Simulation summary

Formula & System & Theory & Remark & Cl–Zr bond length [angstrom] & Δz above the uppermost heavy atom of the adsorbate-free surface [angstrom] \\
\hline
wurtzite ZnO(10-10) bearing 11.9 F per nm² after fluorination & Cl atom (in Cl3Zr; bonded to Zr) of reacted ZrCl4 (split into Cl3F2Zr (with F2 from the slab, on O and Zn) and Cl (on Zn)), adsorbate coverage of 0.75 per nm² & r2SCAN+rVV10 & the surface is metastable, as it has a lower form; other products may be lower & 2.34 & 2.6 \\